crystal & space group & theory & remark & energy of mixing from LiIn5S4Se4 and LiAl5S4Se4 in the P-42m structure [meV/atom] \\
\hline
LiAl3In2S4Se4 & P-4 & SCAN+rVV10 & doubtful: it includes the strain energy of another functional's geometry & 3.689 \\
LiAl2In3S4Se4 & P-4 & MS2 & doubtful: it includes the strain energy of another functional's geometry & -10.76 \\